Calculations on a Si vacancy near the SiO₂/Si(001) interface (model 3) (Si side of interface 1, 7.6 Å in, site bound to 4 Si) with HSE06 (remark: one site in one model; this method missed its lab check) yield an isotropic Si-29 hyperfine coupling constant of the atom with the largest spin density, charge state -1 of -280.2 MHz.

Calculations on three-coordinate Al bonded to three Si atoms in place of a dangling-bond C near the boundary between SiO₂ and the ±(0001) faces of 4H-SiC (0.9 Å inside 4H-SiC from interface 2, SiO₂/4H-SiC on the (000-1) C face) with HSE06 (remark: one site in one model; its depth differs with its charge; this method missed its lab check) yield an isotropic Si-29 hyperfine coupling constant of the atom with the largest spin density, charge state +1 of -466.1 MHz.

With HSE06, we obtain for N on Si's site near the interface of pseudomorphic Si0.75Ge0.25 on Si(001) (Si side of interface 1, 7.2 Å in, site bound to 4 Si) (remark: one site in one model; this method missed its lab check) an isotropic Si-29 hyperfine coupling constant of the atom with the largest spin density, charge state 0 of -246.0 MHz.

With HSE06, we obtain for nitrogen substituting for silicon with added hydrogen close to the interface between Si₃N₄ and Si(001) (4.3 angstroms inside the silicon from interface 1) (remark: one site in one model; this method missed its lab check) an isotropic Si-29 hyperfine coupling constant of the atom with the largest spin density, charge state +1 of -154.7 MHz.

Calculations on V_Si near the SiO₂/Si₀.₇₅Ge₀.₂₅(001) interface (Si₀.₇₅Ge₀.₂₅ pseudomorphic to Si) (distance into Si₀.₇₅Ge₀.₂₅ from interface 1: 5.0 Å, first coordination shell of 1 Ge and 3 Si) with HSE06 (remark: one site in one model; this method missed its lab check) yield an isotropic Si-29 hyperfine coupling constant of the atom with the largest spin density, charge state -1 of -280.2 MHz.

With HSE06+D3(BJ), we obtain for a vacant O site near the amorphous SiO₂/monolayer MoS₂ interface (4.1 Å deep in the a-SiO₂ layer measured from interface 1, bonded to 2 Si) (remark: one site in one model; this method missed its lab check) an isotropic Si-29 hyperfine coupling constant of the atom with the largest spin density, charge state +1 of -1121.7 MHz.

Calculations on H interstitial near the HfO₂–Si(001) interface (0.8 Å into the amorphous HfO2 from interface 2, the lower (001) face of Si against HfO2, bonded to 1 O at charge +1, bonded to 2 Hf at charge -1) with HSE06 (remark: one site in one model; its rebonding leaves an atom further out short of a bond; this method missed its lab check) yield an isotropic Si-29 hyperfine coupling constant of the atom with the largest spin density, charge state 0 of -240.6 MHz.

With HSE06, we obtain for an In dangling bond (backed by two P and one O) with Si in place of the In near the interface of Al2O3 on In-terminated InP(001) (0.3 Å into the InP from interface 2, the lower cation-terminated (001) face of InP against Al2O3) (remark: one site in one model; this method missed its lab check) an isotropic Si-29 hyperfine coupling constant of the atom with the largest spin density, charge state -1 of -228.9 MHz.

Calculations on V_N defect in the interface region of a-Al₂O₃ on a-Si₃N₄ (1.2 Å deep in the a-Si₃N₄ layer measured from interface 2, bonded to 3 Si) with HSE06 (remark: one site in one model; the defect moves or rebonds away from this site; this method missed its lab check) yield an isotropic Si-29 hyperfine coupling constant of the atom with the largest spin density, charge state 0 of -395.0 MHz.

Calculations on a Si vacancy near the Si(001)/pseudomorphic Ge interface (Si side of interface 1, 7.5 Å in, site bound to 4 Si) with HSE06 (remark: one site in one model; this method missed its lab check) yield an isotropic Si-29 hyperfine coupling constant of the atom with the largest spin density, charge state -1 of -367.8 MHz.

With HSE06, we obtain for an O vacancy near the interface of Al2SiO5 on GaN(0001) (3.3 Å into the amorphous Al2SiO5 from interface 1, the Ga face, (0001), of GaN against Al2SiO5, at a site bonded to 2 Al + 1 Si) (remark: one site in one model; this method missed its lab check) an isotropic Si-29 hyperfine coupling constant of the atom with the largest spin density, charge state +1 of -465.7 MHz.